DFT results

YSi2TaO8 (I-4) was studied in DFT (r2SCAN), where its formation energy equals -3.18 eV per atom. LaSc5O9 (lanthanum scandium oxide) (Cm, No. 8) (uniaxial strain ε = -2.4% along [010]) was studied in SevenNet-l3i5 (machine-learned potential), where its volume equals 12.1 Å³ per atom. Cd2Zn4SeS5 (P1) (+3% uniaxial strain along [001]) was studied in DD-RSH-CAM, where its theoretical smallest direct gap equals 3.128 eV. AlPOTeSe2 (P1, No. 1) was studied in DFT-PBEsol, where its mean electron effective mass equals 0.87 electron masses.